Computed values

GaAlNP (space group R3m, no. 160)
functional: PBE
formation enthalpy: -0.4 eV atom⁻¹

InGa2AlP2As2 (space group Pm, no. 6)
functional: GLLB-SC
calculated E_g: 1.3 eV

Li2PtF6 (space group P42/mnm), (001) surface, 13.7 Å film
functional: HSE06@PBE
conduction band minimum below the vacuum level: 3.9 eV

alpha-ZrSi (space group Pnma, no. 62), neutral interstitial carbon atom, supercell of 32 atoms
functional: r2SCAN
density of states N(E) averaged over approximately E_F ± 0.4 eV: 0.301 states/eV per atom